Computed values

- Al2InNAs2 (space group #8), (010) face, d_slab = 3.7 Å: DFT-LDA valence band maximum below the vacuum level 5.70 eV
- La3VAlS7 (space group P63), neutral Al-on-La antisite, 24-atom cell: HSE (remark: not the ground state) theoretical largest energy gap near the Fermi level 1.637 eV, theoretical energy gap between occupied and unoccupied states 1.637 eV, M_tot per cell 6 μ_B, maximum spin magnetic moment on a single atom 2.502 μ_B
- Hg3ZnSe2Te2 (space group R3m), (11-20) surface, 11.0 Å film: MACE-MPA-0 (machine-learned potential) specific surface energy 0.05 J m-2
- ordered Hf0.75Ti0.25Ir3 (space group #123), V_Hf^0 (site 1 of 2), 32-atom supercell: PBEsol+DMFT maximum long-time d-shell magnetic moment in the paramagnetic phase 0.000 μ_B, max. instantaneous d moment 1.560 μ_B
- Cu3Ag4 (space group #160), V_Cu^0 (site 1 of 3), 28-atom supercell: r²SCAN average outward breathing displacement of the defect's nearest neighbours -0.018 Å, maximum atomic displacement in the host lattice 0.042 Å
- La2AsBi (space group R-3m), (11-20) surface, 8.9 Å film: BEEF-vdW electron affinity 3.57 eV
- Ga2Ir2Ta2Zr (space group #166), Ir_Ta^0, 28-atom host supercell, chemical potentials taken from the elemental phases: PET-OMAD-S (machine-learned potential) formation energy E_f -0.73 eV
- Ga2ZnMn (space group #123), Mg_Mn, sublattice concentration 1/8: GGA-PBEsol substitution energy E_sub 0.27 eV
- TiZr2HfO8 (space group #12), F_O (next to 1 Hf and 2 Zr), sublattice concentration 1/24: GGA-PBEsol (remark: doubtful: the cell isn't fully relaxed) M_tot per cell 1 μ_B, maximum spin magnetic moment on a single atom 0.237 μ_B
- magnesium aluminium oxide (MgAl2O4) (space group #160): EV93 mean clamped-ion dielectric constant 3.009, polarization-averaged long-wavelength refractive index 1.735, double refraction (ne − no) -0.009 [observed: MgAl2O4 (Fd-3m): electronic permittivity 3 (from n squared); MgAl2O4 (cubic spinel, Fd-3m): refractive index 1.72 (ceramic)]
- AlCo2Ti3 (space group #123), (110) face, d_slab = 8.0 Å: MACE-MPA-0 (machine-learned potential) specific surface energy 1.82 J m-2
- AuLa3S6 (space group #2), Y_La (7-fold site), sublattice concentration 1/9: r2SCAN+rVV10 (remark: doubtful: it includes the strain energy of another functional's geometry) substitution energy E_sub 0.31 eV